DFT results

When the (010) surface plane of La-Ga compound La5Ga2 [#72] (15.0 Å film) is calculated with DFT-PBEsol, the vacuum work function is 2.65 eV. We ran AM05 on the (010) surface plane of Ba-Au-Cu compound Ba2AuCu [#38] (4.5 Å film) and found that its vacuum work function is 0.93 eV. We ran DFT-HSE06 on the (010) surface plane of Au-Cu compound AuCu4 [#71] (7.1 Å film) and found that its vacuum work function is 4.33 eV. When the (110) surface of AgBi2F8 [C2/m] (3.5 Å film) is calculated with GAM, the vacuum work function is 6.74 eV. We ran DFT-HSE06 on the (100) surface of YFe4As2 [P42/mnm] (7.1 Å film) (remark: doubtful) and found that its vacuum work function is 4.64 eV. We ran DFT-PBEsol on the (10-10) surface plane of Mg-La-Ir-Au compound Mg3La3Ir2Au [#189] (19.6 Å film) and found that its vacuum work function is 2.56 eV. We ran DFT-r2SCAN on the (110) surface plane of Mg-Tm compound MgTm [#221] (5.4 Å film) and found that its vacuum work function is 3.31 eV. We ran DFT-r2SCAN on the (10-10) surface plane of Mn-Fe compound MnFe [#164] (4.2 Å film) (remark: doubtful) and found that its vacuum work function is 4.78 eV.